First-principles data

Cs₂Mg₂AsSb (P4mm) by GGA-PBEsol → lowest optical phonon at the zone centre (negative if imaginary) 53.07 cm⁻¹
WMo₅ (P3̄m1) by PET-OMat-S (machine-learned potential) → formation energy 0.00 eV per atom
AuAgCl₆ (P312) by GGA-PBEsol → formation energy -0.26 eV per atom
ScO₂ (C2/m), +3% uniaxial strain parallel to [100] by r2SCAN meta-GGA → lowest optical phonon at the zone centre (negative if imaginary) 202.0 cm⁻¹
Sr₂YAlAg₂Se₆ (Cm) by GGA-PBEsol → formation energy -1.24 eV per atom
ordered Cs₀.₅Rb₀.₅H (R3m) by r2SCAN meta-GGA → volume 29.3 Å³ per atom
Pd₂AgAl (P4/mmm) by HSE03 → theoretical band gap 0.00 eV
B₂NP (P4̄m2) by GLLB-SC → hole mass (harmonic mean over directions) 0.334 m_e